First-principles data

methylated amorphous SiO2 (a model of SiOCH), with 2.8 Si-CH3 and 1.4 OH per nm², reaction [C2H3O2]* + RuCp2 → C5H5* + [C2H3O2]Ru(C5H5) (RuCp2 = bis(cyclopentadienyl)ruthenium) at a full inhibitor layer of acetic acid (bound by AcOH + OH* → C2H3O2* + H2O; 0.7 per nm²), 1.45 nm² cell, gas at 10 Pa
functional: transition-state theory on rev-vdW-DF2//r²SCAN+rVV10
remark: not checked against measurements; a higher saddle may lie on the way; from a constrained structure, not a true saddle; one patch of a glass that a learned potential made; the by-product is still bonded; the slab may have a lower form; with estimated vibrations
log10 of the net turnover frequency in s⁻¹ at 150 °C, neglecting competing reactions: -36.1
log10 of the net turnover frequency in s⁻¹ at 250 °C, neglecting competing reactions: -29.3
log10 of the net turnover frequency in s⁻¹ at 350 °C, neglecting competing reactions: -24.6

clean GaN(10-10), neutral Be atom on Ga's site, 1.32 nm² cell
functional: r²SCAN+rVV10
remark: this method missed its lab check; a carrier lies partly on the slab's underside; may include the trapping of the dopant's carrier
ΔE_seg(L6→L1, the top layer), negative for favourable segregation: -1.57 eV
segregation energy, 6th atomic layer → 2nd atomic layer (negative = favourable): -0.35 eV
E(layer 3) − E(layer 6): -0.38 eV
E_seg, 6th → 4th layer (negative if favorable): -0.08 eV

aqueous cleavage of the B-O bond of [B(OH)F2-OSiH3]⁻ (a cluster model of borosilicate glass) by H3PO4, microsolvated by 3 additional H2O, c(etchant) = 1 mol/L, dissociative path
functional: ωB97M-V/SMD//B3LYP-D4
remark: this method missed its lab check; the change with temperature is unreliable; rough, as its top isn't a saddle
maximum Gibbs energy rise from the reactants or any minimum to a later transition state at 80 °C: 70.8 kJ/mol
log10 of the per-bond transition state theory rate in s⁻¹ at 80 °C in 1 M etchant: 2.4
maximum Gibbs energy rise from the reactants or any minimum to a later transition state at 160 °C: 85.8 kJ/mol
log10 of the per-bond transition state theory rate in s⁻¹ at 160 °C in 1 M etchant: 2.6

the gas-phase dissociative electron attachment e⁻ + Ta(O)H(OiPr)2 → Ta(O)H(OiPr) + OiPr⁻
functional: r²SCAN-D4//ωB97X-D3(BJ)
remark: not checked against measurements
0 K thermochemical limit for the reaction: 3.63 eV

gaseous BH3(AsH3), name: (arsine)trihydridoboron
functional: ωB97X-D3(BJ)
Hirshfeld atomic charge of B: -0.13 e
Hirshfeld charge on each terminal H atom bonded to the central B: -0.08 e
Hirshfeld charge on the arsine ligand: 0.36 e

RhSe2 in Pnma, crystal structure from r²SCAN, cell edges b, c, a in order of increasing length
functional: DFT-PBEsol
remark: it has a gap, or nearly one, in some functional, so may be no metal
ρ₀λ product along a (constant mean free path approximation): 69.1 ×10⁻¹⁶ Ω m²
ρλ along the b axis at constant λ: 68.7 ×10⁻¹⁶ Ω m²
ρ₀λ product along c (constant mean free path approximation): 65.7 ×10⁻¹⁶ Ω m²
resistivity times electron mean free path (same λ for all states, from the directional mean of the conductivity): 67.8 ×10⁻¹⁶ Ω m²

Ta-site Li in amorphous Ta4N5, sample mean, one value per site
functional: PBEsol on r²SCAN geometries
remark: not checked against measurements; a learned potential made the glass
substitutional formation energy referenced to bulk Li and bulk Ta: 0.37 eV

Rh(111) with adsorbed CHCHCHCHC
functional: rev-vdW-DF2
remark: this method missed its lab check
formation energy (reference species: CH4(g), H2(g)): 4.23 eV

TiAl in P4/mmm, suspended (111)-oriented film, 0.23 nm in thickness,, 1 atomic layer thick, indices refer to the four-atom unit cell
functional: PBEsol on rescaled r²SCAN geometries
remark: this method missed its lab check on elements' work functions
workfunction ϕ: 4.46 eV

second transition state in the aqueous cleavage of the Si-Br bond of SiH2(SiH3)-Br (a cluster model of silicon after a halogen's etch) by water (helped by HF), 3 further explicit waters, etchant at 1 mol/L, associative path; at this point: Si-Br breaks and 2 H transfers
functional: B3LYP-D4/C-PCM
Si–Br(leaving group) distance: 2.958 Å
magnitude of the imaginary wavenumber: 441 cm-1

hexagonal GaN, Si replacing N, charge -1, atom: N with 4 Ga at 1.91 to 1.97 Å, 3.3 Å from the defect
functional: HSE06 ΔSCF on r²SCAN geometries
remark: such values missed their lab check
N 1s XPS chemical shift relative to the defect-free host: -0.58 eV

amorphous InGaZnO4 (cooled at 3 K/ps), Ga atom (with a share of the trapped electrons; neighbours O at 1.93, 2.02, 2.04 and 2.09 Å; nearest metal In at 2.76 Å; 3.01 Å from the defect) at interstitial H (charge -1; as a hydroxyl; nearest metals Zn at 2.3 Å, Zn at 2.5 Å, In at 2.6 Å, In at 2.6 Å and Ga at 3.0 Å)
functional: DFT-r2SCAN
remark: such values missed their lab check; a learned potential made the glass; it may ionize in a larger cell; metals trap two of the electrons, and in HSE06 such forms are almost never as stable as charge +1
C_Q(⁷¹Ga): -14.0 MHz
quadrupolar asymmetry parameter ηQ: 0.72

BPSG (Si28B6P4O75 model, Si:B:P = 14:3:2), one triplet O2 molecule, static geometry at the minimum-energy site of one simulation cell, centre 3.01 Å from the closest atom of the guest-free glass, closest contact O···O = 3.05 Å
functional: r²SCAN+rVV10
remark: the glass is a bond-switching model; the search can miss sites where the gas takes an electron or reacts
net Bader charge on the molecule: -0.02 e
integrated spin density on the molecule divided by the free-molecule value: 0.99
intramolecular bond distance: 1.226 Å
greatest distance moved by any atom of the glass: 0.07 Å
glass strain energy: 0.00 eV

4H-SiC in P6_3mc, H interstitial, 4H polytype, charge 0, spin 1/2, about C3v symmetry, nucleus: Si with 4 C at 1.88 to 1.89 Å, 2.48 Å from the atom with the most spin, mean of 3 alike
functional: DD-PBE0 on HSE06 geometries
remark: this charge is never the stable one
net unpaired spin inside the atomic Voronoi polyhedron: 0.004 electrons

otherwise H-covered Si(001)-2×1, band of the rock of GeH3 bonded to Ge (mixed with the rock of GeH3 bonded to Si; 2 modes per cell) at the reacting site after the step Ge2H6(g) → GeH3* + GeH3* (at neighbouring atoms of two dimers in one row (bare Si and bare Ge)), 2.4 nm² cell
functional: r²SCAN+rVV10
remark: the product may have lower forms
harmonic wave number of the lowest-energy mode in the band: 451 cm-1
highest harmonic frequency in the band: 466 cm-1

pristine Mo(110), reaction MoCl5 → MoCl4* + Cl* at a full inhibitor layer of imidazole (bound by imidazole → C3H3N2* + ½ H2; 5.9 per nm²), simulation cell cross-section 1.54 nm²
functional: r²SCAN+rVV10
reacting Mo-Cl distance at the transition state (shorter of two): 2.90 Å
transition-state Mo-Cl distance of the reacting pairs, longer of the two: 3.12 Å

orthorhombic Hf0.5Zr0.5O2 MIM structure with W(001) electrodes, W atom (bonded to 13 W at 2.65 to 3.29 Å and 1 Hf at 3.47 Å; 1.4 Å into the electrode from the electrode's outer plane that the polarization points towards) in a stack
functional: PBEsol ΔSCF on r²SCAN geometries
remark: atoms' shifts narrowly missed their lab check; one small model of the interface
BE(W 4f7/2) from the Fermi level after calibration against a single measured line: 31.05 eV
W 4f CLS vs. mean BE inside the electrode: 0.02 eV
initial-state W 4f binding-energy shift with respect to the average line position in the electrode interior: -0.02 eV
core-hole screening contribution to the W 4f binding energy shift from the average line position inside the electrode: 0.04 eV

m-ZrO2 (-111) slab in vacuum (P21/c, 5 cation layers), each surface carrying 1 added HF per 44 Å²
functional: r²SCAN+rVV10
remark: the same calculation in HSE06 missed its lab check; sensitive to the arrangement of H; the k-mesh can miss a band edge
E_vac − E_VBM(bulk) averaged over both surfaces: 6.75 eV

a single Ta adatom on Cu(110)
functional: r²SCAN+rVV10
remark: this method missed its lab check on metal adatoms; one such structure, met by chance
E_ads (free-atom reference) after it has entered or rearranged the surface: -6.153 eV

Ru(0001) with a quarter monolayer of atomic oxygen adsorbed at hcp hollows in a (2×2) arrangement, C atom (bonded to 3 H and C) of intact adsorbed butanal, surface coverage 0.99 nm⁻²
functional: r²SCAN ΔSCF on r²SCAN+rVV10 geometries
remark: its lab check passed, but had no case like this
C 1s core-electron binding energy (CEBE) from EF on a scale anchored to one measured line: 284.53 eV

the gas-phase reaction Rh(hfac)(CO)2 → Rh(hfac)(CO) + CO, hfac: hexafluoroacetylacetonato
functional: PBE0-D3(BJ)
remark: not checked against measurements
bond dissociation enthalpy at 298 K: 227.3 kJ/mol
ΔrS(298 K, 1 bar): 162 J/(mol K)

ceria (CeO2) in Fm-3m, Mo on Ce's site, in the growth that favours it most, with chemical potentials relative to the elements of -0.45 eV for Mo and -5.29 eV for Ce
functional: r²SCAN with HSE06 band edges
remark: not checked against measurements
defect formation energy at the valence band maximum (q = +2): -4.25 eV
defect formation energy at the valence band maximum (q = 0): 1.71 eV
E_form (EF at midgap): -0.63 eV

diamond(111), with one H on each top C atom, reaction C-H* + SiMe3(NMe2) → C-SiMe3* + HNMe2 (ligand exchange on a hydrogen-ended surface), periodic surface cell, 0.88 nm²
functional: ωB97M-V//r²SCAN+rVV10
remark: not checked against measurements
E_ads before reaction (negative = bound): -0.60 eV
overall reaction energy, from separated reactants to separated products: 1.31 eV
product-complex energy relative to the separated reactants (products adsorbed, not yet desorbed): 0.89 eV
desorption energy of the gas-phase product: 0.42 eV

LaF3 surface with (0001) orientation, reaction La(C2H5)2* + F* + C2H6(g) → La(C2H5)3* + HF(g) at a top La atom (originally bonded to 9 F), 1.33 nm^2 surface supercell
functional: HSE06-D3(BJ)//r²SCAN+rVV10
remark: not checked against measurements; a state may be metastable
reaction energy ΔE for taking up the ligand: 4.18 eV

[001] asymmetric tilt Σ5 (670)/(9-20) GB of fcc-Al
functional: RPBE
remark: not checked against measurements
W_sep: 1.36 J/m2

Ir(111) with one fcc-bound O atom per four top-layer Ir atoms (2×2 periodicity), C atom (bonded to H and 2 C, and to O of the surface) of intact adsorbed benzene, surface coverage 0.98 nm⁻²
functional: RPBE ΔSCF on r²SCAN+rVV10 geometries
remark: not checked against measurements; a bond of the surface opens
core-level C 1s binding-energy shift (relative to C bonded to H and 2 C in gaseous C6H6, after adding the adsorbate-free surface's work function): 0.66 eV

reaction Al(N(CH3)2)(Me-amd)* → Al(N(CH3)2)* + Me-amd* on Al-terminated RuAl(100), Me-amd: N,N'-dimethylacetamidinate
functional: optB88-vdW//rev-vdW-DF2
remark: this method puts whole depositions too far uphill
ΔE of reaction with adsorbates at infinite separation: -0.17 eV

tausonite (SrTiO3), Na replacing Sr
functional: r²SCAN with HSE06 band edges
remark: the host's gap is unsure; the carriers probably lie mostly on the host's atoms; this method missed its lab check
charge-state transition level (+/−) referenced to the VBM: 0.46 eV
charge-state transition level (+/−) under the CBM: 2.87 eV

Zn + Tl system (two neutral atoms in free space), lowest-energy electronic state found
functional: scalar-relativistic r²SCAN
energy of the HOMO with the atoms 0.35 Å apart: -3.61 eV
energy of the HOMO with the atoms 0.4 Å apart: -4.09 eV
energy of the HOMO with the atoms 0.45 Å apart: -4.05 eV
energy of the HOMO with the atoms 0.5 Å apart: -3.89 eV
energy of the HOMO with the atoms 0.6 Å apart: -4.13 eV
energy of the HOMO with the atoms 0.7 Å apart: -4.72 eV

AlH2I on Al-terminated Al3Ti(110)
functional: detailed balance with unit sticking on RPBE//rev-vdW-DF2
remark: the same calculation in rev-vdW-DF2 missed its lab check on binding energies
log10 of the thermal desorption rate constant k_des in s⁻¹ at 200 °C: 2.2
log10 of the thermal desorption rate constant k_des in s⁻¹ at 300 °C: 4.9
log10 of the thermal desorption rate constant k_des in s⁻¹ at 400 °C: 6.7

a-Ta2O5 with 4.7 OH/nm², reaction O-H* + O-Hf(NMe2)3* → (O)2Hf(NMe2)2* + HNMe2 (later ligand exchange; following O-H* + Hf(NMe2)4 → O-Hf(NMe2)3* + HNMe2; the grafted Hf is bonded to one O and one OH of the surface), periodic surface cell, 1.27 nm²
functional: r²SCAN+rVV10
remark: one patch of a glass that a learned potential made
formed Hf-O bond length in the final state (FS): 1.99 Å

amorphous In-Ga-Zn oxide (In:Ga:Zn = 3:1:2), Zn atom (bonded to 4 O; 3.78 Å from the defect) at an O vacancy holding one H (charge +1; as H on metal; the missing O was bonded to 3 In and 1 Zn; nearest metals Zn at 1.7 Å, In at 2.2 Å, In at 2.5 Å, In at 2.6 Å and In at 3.4 Å)
functional: HSE06 on r²SCAN geometries
remark: such values missed their lab check; a learned potential made the glass; includes a lasting rearrangement of the glass
⁶⁷Zn C_Q: 30.1 MHz